Computed values

With PET-OMAD-S (machine-learned potential), we obtain for Nb4RhPt3 (P4/mmm) a B_0 of 221 GPa.
Calculations on the (100) surface of Ag4Al5 (I4/mmm) (4.3 Å film) with r²SCAN yield a calculated electronic band gap of 0.00 eV.
With r²SCAN, we obtain for Nb substituting for Ti (3-fold site) in WTiC2 (P31m) (1 in 9) a unit-cell edge length a of 5.198 Å, a cell length c of 5.781 Å, a mean dopant-site bond length (CN = 3) of 2.134 Å and a ΔV/V (per-atom volumes) of 0.183 %.
With PBEsol, we obtain for orthorhombic Ag3 La2 Mg3 Y1 (Amm2) a calculated electronic band gap of 0.00 eV.
Calculations on V3Co (Pm-3n) with r²SCAN yield a unit-cell edge length a of 4.616 Å. When it is measured, a = 4.675 Å (cubic).
Calculations on rhombohedral Co1 Fe2 Mn2 (R-3m) with r²SCAN (remark: without LO-TO splitting) yield a maximum zone-center phonon frequency (no LO-TO splitting) of 301 1/cm.
With DD-RSH-CAM, we obtain for a neutral V_Hf center (site 2 of 2) in orthorhombic Hf1 O4 Sn1 (Pmmm) (24-atom cell) a calculated energy separation between the highest filled and lowest empty states of 2.530 eV, a total spin magnetic moment of the cell of 4 Bohr magnetons and a largest atomic spin magnetic moment of 0.881 Bohr magnetons.
Calculations on a neutral K_Cs center in tetragonal Cs1 K2 O2 Rh1 (I4/mmm) (30-atom cell) with HSE06 yield a calculated largest spacing between adjacent energy levels near the Fermi level of 2.713 eV, a calculated energy separation between the highest filled and lowest empty states of 2.713 eV, a total spin magnetic moment of the cell of 10 Bohr magnetons and a largest atomic spin magnetic moment of 1.249 Bohr magnetons.
Calculations on a Mn_Mg center in wolframite-type magnesium tungstate (P2/c) (1 in 4) with optPBE-vdW yield a total spin magnetic moment of the cell of 5.001 Bohr magnetons.
With r²SCAN, we obtain for the (11-20) face of trigonal barium zinc oxysulfide (P3m1) (6.0 Å film) a VBM depth below vacuum of 4.56 eV.
With r2SCAN+rVV10, we obtain for the (100) face of monoclinic Cu1 Pd1 Sr3 (P21/m) (14.1 Å film) a surface energy per unit area of 0.64 J/m2.
With r2SCAN+SOC, we obtain for In substituting for Ga in RhCoZnGa (F-43m) (1 in 8) a substitution energy E_sub of 0.97 eV.
Calculations on a P_O center (5-fold site) in orthorhombic Ca2 O4 Zr1 (Pbam) (1 in 16) with BEEF-vdW yield a total spin magnetic moment of the cell of 0.997 Bohr magnetons and a largest atomic spin magnetic moment of 0.312 Bohr magnetons.
With r²SCAN, we obtain for the (100) face of orthorhombic Ge3 Rh5 (Pbam) (13.5 Å film) a mean nearest-neighbour (NN) spacing of 2.435 Å, a film thickness (nucleus to nucleus) of 12.43 Å and a minimum interatomic distance of 2.362 Å.
Calculations on a neutral Ti_Sr center in monoclinic O6 Pb1 Sr1 Ti2 (C2/m) (40-atom cell, from the pure elements) with r2SCAN+rVV10 yield a defect formation enthalpy ΔH_f of 1.81 eV.
Calculations on the (110) surface of Ag5Te2Se (C2/c) (8.7 Å film) with HSE03 yield a VBM depth below vacuum of 5.54 eV.
With PBEsol, we obtain for a neutral V_Ge center (site 2 of 8) in monoclinic Ge8 Mo1 Ta1 W2 (Pm) (24-atom cell) a near-Fermi-level density of states (DOS, window half-width ≈ 0.4 eV) of 0.390 states/eV per atom.
Calculations on a sheet of BiSb3S2Te4 (Pm) (1 layer) with r2SCAN+D3(BJ) yield a cleaving energy of 0.30 J/m2.
With LDA, we obtain for tetragonal C2 Nb2 V1 (P4/mbm) a near-Fermi-level density of states (DOS, window half-width ≈ 0.4 eV) of 0.456 states/eV per atom and an E_mix (ref. Nb3C2 and V3C2, both P4/mbm) of -64.18 meV atom⁻¹.
Calculations on the (110) face of tetragonal Ir1 Pt1 Rh2 (P4/mmm) (9.6 Å film) with TM yield a calculated electronic band gap of 0.00 eV.
With HSE06, we obtain for triclinic Cu4 La3 S4 Te4 Y1 (P1) a mean atomic volume of 23.2 Å³/atom.
With r²SCAN, we obtain for a Ga_Al center in cubic Al12 V1 (Im-3) (1 in 24) a substitution energy E_sub of 0.04 eV.
With PBEsol, we obtain for a neutral V_Mg center in cubic Al1 Mg4 Nb1 O8 (F-43m) (56-atom cell) a total spin magnetic moment of the cell of 2 Bohr magnetons and a largest atomic spin magnetic moment of 0.391 Bohr magnetons.
With TASK, we obtain for rhombohedral Al4 Ge2 Rh1 Y1 (R-3m) a near-Fermi-level density of states (DOS, window half-width ≈ 0.2 eV) of 0.198 states/eV per atom.
With PBEsol, we obtain for a Br_Te center (site 10 of 10) in triclinic Bi2 Ge2 Te5 (P1) (1 in 20) a substitution energy E_sub of -0.51 eV.
Calculations on a neutral V_Se center (site 4 of 5) in trigonal Pt1 Se1 Te1 (P3m1) (45-atom cell) with r2SCAN+D3(BJ) yield a near-Fermi-level density of states (DOS, window half-width ≈ 0.4 eV) of 0.348 states/eV per atom.
With rMS-RPBEl, we obtain for a Pb_Si center in hexagonal Sc5 Si3 (P63/mcm) (1 in 12) a near-Fermi-level density of states (DOS, window half-width ≈ 0.4 eV) of 0.619 states/eV per atom.
Calculations on a freestanding sheet of monoclinic Br1 F1 Sn1 (P21/m) (1 layer) with HSE06 yield a calculated smallest valence-to-conduction band gap at the same k-point of 3.871 eV.
Calculations on a neutral Ta-on-Zr antisite in ZrTaSeTe3 (P3m1) (24-atom cell) with r2SCAN+D3(BJ) yield a near-Fermi-level density of states (DOS, window half-width ≈ 0.4 eV) of 0.469 states/eV per atom.
Calculations on an In_Zn center (site 5 of 6) in trigonal Cd2 S5 Te3 Zn6 (P3m1) (1 in 18) with SevenNet-l3i5+D3(BJ) (machine-learned potential) yield a substitution energy E_sub of 0.50 eV.
With HSEsol, we obtain for a neutral Si vacancy in BaCuSi (P4/nmm) (24-atom cell) a near-Fermi-level density of states (DOS, window half-width ≈ 0.4 eV) of 0.442 states/eV per atom.
Calculations on tetragonal ordered Ga0.5Al0.5Sb (I-42d) with HISS+SOC yield a calculated electronic band gap of 1.41 eV.